Calculated properties

Within r2SCAN on r2SCAN+rVV10 geometries, one He atom in Sc2O3 (amorphous) (at one cell's bottleneck, in a ring of 4 Sc and 4 O atoms, centred 1.51 Å from the nearest atom of the undisturbed glass, closest contact He to Sc 2.15 Å) (remark: not checked against measurements; a learned potential made the glass; bonds of the glass change; a lower path may be missing) is found to have an E_TS − E_gas for permeation (TS: highest point of the easiest path through the glass, gas: free-gas reference state) of 1.92 eV and a diffusion barrier (highest point on the lowest-barrier path through the glass, relative to the lowest-energy site) of 1.59 eV.
One H2O molecule in As2Se3 (amorphous) (in the limiting constriction of one cell, whose centre lies 2.18 Å from the nearest atom of the undistorted network, shortest contact 2.28 Å for H···Se) was studied in r2SCAN+rVV10 (remark: not checked against measurements; a learned potential made the glass), where its E_TS − E_gas for permeation (TS: highest point of the easiest path through the glass, gas: free-gas reference state) equals -0.04 eV, its diffusion barrier (highest point on the lowest-barrier path through the glass, relative to the lowest-energy site) equals 0.58 eV and its ΔZPE (permeation barrier) equals 0.06 eV.
Within rev-vdW-DF2 on r2SCAN+rVV10 geometries, one Kr atom in Al2SiO5 (amorphous) (at one cell's bottleneck, in a ring of 3 Al, 4 Si and 7 O atoms, centred 0.95 Å from the nearest atom of the undisturbed glass, closest contact Kr to Al 2.56 Å) (remark: not checked against measurements; a learned potential made the glass; bonds of the glass change) is found to have an E_TS − E_gas for permeation (TS: highest point of the easiest path through the glass, gas: free-gas reference state) of 3.65 eV and a diffusion barrier (highest point on the lowest-barrier path through the glass, relative to the lowest-energy site) of 3.77 eV.
Within PBE0-D3(BJ) on r2SCAN+rVV10 geometries, one N2 molecule in x = 1.75 composition of a-SiOₓ modeled by Si40O70 (at one cell's bottleneck, in a ring of 8 Si and 8 O atoms, centred 2.34 Å from the nearest atom of the undisturbed glass, closest contact N to O 2.64 Å) (remark: not checked against measurements; the glass is a bond-switching model) is found to have an E_TS − E_gas for permeation (TS: highest point of the easiest path through the glass, gas: free-gas reference state) of 0.34 eV and a diffusion barrier (highest point on the lowest-barrier path through the glass, relative to the lowest-energy site) of 0.66 eV.
One triplet O2 molecule in GeO2 (amorphous) (at one cell's bottleneck, in a ring of 8 Ge and 8 O atoms, centred 2.1 Å from the nearest atom of the undisturbed glass, closest contact O to O 2.54 Å) was studied in r2SCAN+rVV10 (remark: not checked against measurements; a learned potential made the glass; the search can miss sites where the gas takes an electron or reacts), where its E_TS − E_gas for permeation (TS: highest point of the easiest path through the glass, gas: free-gas reference state) equals 0.40 eV, its diffusion barrier (highest point on the lowest-barrier path through the glass, relative to the lowest-energy site) equals 0.69 eV and its ΔZPE (permeation barrier) equals 0.05 eV.
Within rev-vdW-DF2 on r2SCAN+rVV10 geometries, one Ar atom in GeSe (amorphous) (at one cell's bottleneck, in a ring of 10 Ge and 6 Se atoms, centred 2.32 Å from the nearest atom of the undisturbed glass, closest contact Ar to Se 2.97 Å) (remark: not checked against measurements; a learned potential made the glass; the top is approximate, as no saddle converged) is found to have an E_TS − E_gas for permeation (TS: highest point of the easiest path through the glass, gas: free-gas reference state) of 1.01 eV and a diffusion barrier (highest point on the lowest-barrier path through the glass, relative to the lowest-energy site) of 1.22 eV.
One NH3 molecule in amorphous GeS2 (at one cell's bottleneck, centred 2.67 Å from the nearest atom of the undisturbed glass, closest contact H to S 2.60 Å) was studied in r2SCAN on r2SCAN+rVV10 geometries (remark: not checked against measurements; a learned potential made the glass; one of the path's saddles is unconfirmed, so the barrier may be too low; a lower path may be missing), where its E_TS − E_gas for permeation (TS: highest point of the easiest path through the glass, gas: free-gas reference state) equals 0.20 eV and its diffusion barrier (highest point on the lowest-barrier path through the glass, relative to the lowest-energy site) equals 1.24 eV.
One H2 molecule in MgAl2O4 (amorphous) (at one cell's bottleneck, in a ring of 4 Al and 4 O atoms, centred 1.66 Å from the nearest atom of the undisturbed glass, closest contact H to O 1.93 Å) was studied in rev-vdW-DF2 on r2SCAN+rVV10 geometries (remark: not checked against measurements; a learned potential made the glass; bonds of the glass change; a lower path may be missing), where its E_TS − E_gas for permeation (TS: highest point of the easiest path through the glass, gas: free-gas reference state) equals 2.33 eV and its diffusion barrier (highest point on the lowest-barrier path through the glass, relative to the lowest-energy site) equals 2.05 eV.
One triplet O2 molecule in SnO2 (amorphous) (at one cell's bottleneck, in a ring of 6 Sn and 6 O atoms, centred 1.28 Å from the nearest atom of the undisturbed glass, closest contact O to O 2.15 Å) was studied in rev-vdW-DF2 on r2SCAN+rVV10 geometries (remark: not checked against measurements; a learned potential made the glass; bonds of the glass change; the search can miss sites where the gas takes an electron or reacts; a lower path may be missing; the top is approximate, as no saddle converged), where its E_TS − E_gas for permeation (TS: highest point of the easiest path through the glass, gas: free-gas reference state) equals 4.16 eV and its diffusion barrier (highest point on the lowest-barrier path through the glass, relative to the lowest-energy site) equals 2.28 eV.
Within r2SCAN on r2SCAN+rVV10 geometries, one triplet O2 molecule in amorphous TiO2 (at one cell's bottleneck, in a ring of 4 Ti and 4 O atoms, centred 1.95 Å from the nearest atom of the undisturbed glass, closest contact O to Ti 2.26 Å) (remark: not checked against measurements; a learned potential made the glass; bonds of the glass change; the search can miss sites where the gas takes an electron or reacts; the gas is partly an ion, which semilocal DFT favours; a lower path may be missing) is found to have an E_TS − E_gas for permeation (TS: highest point of the easiest path through the glass, gas: free-gas reference state) of 3.53 eV and a diffusion barrier (highest point on the lowest-barrier path through the glass, relative to the lowest-energy site) of 2.36 eV.
Within rev-vdW-DF2 on r2SCAN+rVV10 geometries, one Ne atom in Ga2O3 (amorphous) (at one cell's bottleneck, in a ring of 6 Ga and 6 O atoms, centred 0.73 Å from the nearest atom of the undisturbed glass, closest contact Ne to Ga 2.31 Å) (remark: not checked against measurements; a learned potential made the glass; bonds of the glass change; the barrier is only a lower bound for its path; one of the path's saddles is unconfirmed, so the barrier may be too low; a lower path may be missing) is found to have an E_TS − E_gas for permeation (TS: highest point of the easiest path through the glass, gas: free-gas reference state) of 3.07 eV and a diffusion barrier (highest point on the lowest-barrier path through the glass, relative to the lowest-energy site) of 2.75 eV.
One He atom in Y2Si2O7 (amorphous) (at one cell's bottleneck, in a ring of 3 Y, 3 Si and 6 O atoms, centred 1.92 Å from the nearest atom of the undisturbed glass, closest contact He to O 2.19 Å) was studied in r2SCAN+rVV10 (remark: not checked against measurements; a learned potential made the glass), where its E_TS − E_gas for permeation (TS: highest point of the easiest path through the glass, gas: free-gas reference state) equals 0.82 eV, its diffusion barrier (highest point on the lowest-barrier path through the glass, relative to the lowest-energy site) equals 0.77 eV and its ΔZPE (permeation barrier) equals 0.07 eV.
One Ne atom in GeSe2 (amorphous) (at one cell's bottleneck, in a ring of 10 Ge and 10 Se atoms, centred 2.5 Å from the nearest atom of the undisturbed glass, closest contact Ne to Se 2.78 Å) was studied in rev-vdW-DF2 on r2SCAN+rVV10 geometries (remark: not checked against measurements; a learned potential made the glass), where its E_TS − E_gas for permeation (TS: highest point of the easiest path through the glass, gas: free-gas reference state) equals 0.24 eV and its diffusion barrier (highest point on the lowest-barrier path through the glass, relative to the lowest-energy site) equals 0.31 eV.
Within r2SCAN on r2SCAN+rVV10 geometries, one H2 molecule in amorphous HfAl2O5 (remark: not checked against measurements; a learned potential made the glass; for the intact gas, which may also react with the glass; may be too low, as a cell with no path isn't counted; in some cells one of the path's saddles is unconfirmed, so the barrier may be too low) is found to have a median E_a for permeation (highest transition state on the easiest route through the glass vs. the free gas, n = 4 cells) of 1.77 eV and an overall diffusion barrier along the optimal minimum-energy path (MEP) through the glass, referenced to the lowest-energy site (4-cell median) of 1.40 eV.
Within PBE0-D3(BJ) on r2SCAN+rVV10 geometries, one N2 molecule in CaMgSi2O6 (amorphous) (at one cell's bottleneck, in a ring of 2 Ca, 1 Mg, 4 Si and 7 O atoms, centred 2.17 Å from the nearest atom of the undisturbed glass, closest contact N to O 2.43 Å) (remark: not checked against measurements; a learned potential made the glass; bonds of the glass change) is found to have an E_TS − E_gas for permeation (TS: highest point of the easiest path through the glass, gas: free-gas reference state) of 1.80 eV and a diffusion barrier (highest point on the lowest-barrier path through the glass, relative to the lowest-energy site) of 2.13 eV.